clean Cu(110) surface, reaction Hf(NMe2)4 → Hf(NMe2)3* + NMe2* (Hf(NMe2)4 = tetrakis(dimethylamido)hafnium) at a full inhibitor layer of butanethiol (bound by BuSH → C4H9S* + ½ H2; 5.6 per nm²), less one molecule per cell,, 1.08 nm² cell, gas at 10 Pa | transition-state theory on rev-vdW-DF2//r2SCAN+rVV10 (remark: not checked against measurements; a surface atom is drawn up, over an unknown barrier; from a constrained structure, not a true saddle; the final products' energy is unknown; the inhibitors move aside, over an unknown barrier; with estimated vibrations) | base-10 logarithm of the per-site net rate in s⁻¹ at 150 °C, assuming no competing reactions -42.6 | base-10 logarithm of the per-site net rate in s⁻¹ at 250 °C, assuming no competing reactions -35.5 | base-10 logarithm of the per-site net rate in s⁻¹ at 350 °C, assuming no competing reactions -30.7